* Au2ScLuO6 (P2/m, #10): DFT-r2SCAN ⟨dNN⟩ (Lu site, 4-fold coordination) 2.126 Å